DFT results

When a (11-20)-oriented surface of Ca2NH [R-3m, rhombohedral] (3.5 Å thin film) is calculated with BEEF-vdW, the CBM depth below vacuum is 1.9 eV.